Simulation summary

1. amorphous ternary oxide containing indium and gallium in a mole ratio of 1 to 1, Ga atom (bonded to 5 O; to 4 O without the defect; 3.79 Å from the defect) at an O vacancy holding one H (charge -1; as H on metal; the missing O was bonded to 1 In and 2 Ga; nearest metals In at 1.5 Å, Ga at 1.7 Å, Ga at 2.7 Å, Ga at 3.5 Å and In at 3.7 Å): HSE06 on r²SCAN geometries (remark: such values missed their lab check; a learned potential made the glass; metals trap two of the electrons, and in HSE06 such forms are almost never as stable as charge +1) nuclear quadrupole coupling constant C_Q of ⁷¹Ga -10.2 MHz
2. a single Al adatom at an A step (with a square microfacet) of Al(111): transition-state theory on RPBE with r²SCAN+rVV10's prefactor (remark: the same calculation in r2SCAN+rVV10 missed its lab check on barriers; only a scale, as the barrier is under 3 kT) k_terrace per path for hopping (T = 25 °C) 1e+12 s⁻¹, k_terrace per path for hopping (T = 100 °C) 1.2e+12 s⁻¹, k_terrace per path for hopping (T = 250 °C) 1.5e+12 s⁻¹, k_terrace per path for hopping (T = 400 °C) 1.7e+12 s⁻¹
3. isolated neutral Nb–La atom pair, lowest state found, impact parameter b = 0, vs. E_cm: scalar-relativistic CCSD(T) (remark: not checked against measurements; less sure, as one determinant describes the pair poorly) distance of closest approach at 1 eV 1.884 angstrom, distance of closest approach at 3 eV 1.818 angstrom
4. 2H-WSe2 (space group P63/mmc), Ti on W's site: r²SCAN+rVV10 (remark: this charge state isn't settled) Q_Bader(Ti), q = 0 1.56 e
5. dissociation of SiCl3N(C(CH3)(NCH(CH3)2))(CH(CH3)2)* into SiCl2N(C(CH3)(NCH(CH3)2))(CH(CH3)2)* and Cl* on Ni/Si-terminated NiSi(111): rev-vdW-DF2 (remark: this method missed its lab check; a lower, chelated state may have been missed) activation energy from the adsorbed reactant 0.55 eV
6. freestanding (010)-oriented HfO2 thin film 6 cation layers thick, cut from the ferroelectric orthorhombic Pca2_1 phase, c as the polar axis, biaxial strain of -3%, no adsorbates: r²SCAN+rVV10 (remark: not checked against measurements) surface formation energy (mean of both faces, relative to the equally strained crystal) 2.38 J/m², E − E_bulk(monoclinic P21/c, unstrained) 741.3 meV per cation, E_rel of the parent bulk at equal strain (ref. unstrained bulk m-phase, P21/c) 129.2 meV per cation, magnitude of the vacuum-level offset between the two faces 0.00 eV
7. gas-phase Ni(OAc)⁺ production via e⁻ + Ni(OAc)2 → Ni(OAc)⁺ + OAc + 2e⁻: PBE0-D3(BJ)//ωB97X-D3(BJ) (remark: not checked against measurements; a ground state's spin is unsure) thermochemical onset at 0 K 11.90 eV
8. monoclinic ZrO2, Pt_Zr defect, in the q = 0 charge state: r²SCAN (remark: such values missed their lab check) O 1s binding energy shift relative to defect-free bulk in the initial-state approximation (single atom 3.4 Å from the defect centre) 0.03 eV, O 1s binding energy shift relative to defect-free bulk in the initial-state approximation (single atom 3.7 Å from the defect centre) 0.05 eV